Crystal  Symmetry  System  measured  Method  Remark  Result
BaSrLa4Cd2O10  I422  -  -  r2SCAN  doubtful  hole mass (harmonic mean over directions) 1.250 m_e
Ta2LuYO8  C2, monoclinic  -  -  HSE06  -  density 8.654 g/cm³; mean distance to the nearest neighbour 1.955 Å; lattice constant a 6.939 Å; lattice constant b 10.91 Å; lattice constant c 5.035 Å; β of the conventional cell 130.6 °
CuS2  Pnnm  -  -  PBEsol+DMFT  -  largest lasting moment of a d shell in the paramagnet 0.021 μB; largest instantaneous moment of a d shell 0.476 μB; mass enhancement of the quasiparticles 1.016
AlPt  Pmmn, orthorhombic  -  -  PBEsol  -  lowest optical phonon at the zone centre (negative if imaginary) 44.10 cm⁻¹
PtNiGd2Cd2Ge4  C222, orthorhombic  -  -  HSE06  -  volume 19.1 Å³/atom
AlZr3C2  P6_3/mmc, hexagonal  with the lattice vectors of Ti3AlC2  -  r2SCAN  -  mean distance to the nearest neighbour 2.257 Å; mean distance from the Zr site to its first shell of neighbours 2.187 Å
Au2Ba4AsP  P2/m, monoclinic  -  -  PET-MAD-S 1.6+D3(BJ) (machine-learned potential)  -  volume 36.1 Å³/atom
platinum ditelluride (PtTe2)  P-3m1, trigonal  -  -  HISS  -  density of states within about 0.2 eV of the Fermi level 0.283 states/eV per atom; mean Fermi velocity 4.848 10⁵ m/s
CdScNaCl6  P3, trigonal  -  -  r2SCAN  -  energy of formation -1.86 eV/atom
BaCuAl2  R-3m  -  -  AM05  -  volume 24.1 Å³/atom
VMgLiO4  Cmcm, orthorhombic  -  -  SCAN  doubtful: it includes the strain energy of another functional's geometry  energy of formation -2.82 eV/atom
alpha-platinum dioxide  P-3m1, trigonal  -  PtO2 (phase not stated): formation enthalpy -133.98 kJ/mol (298 K)  RPA@r²SCAN  -  energy of formation -0.50 eV/atom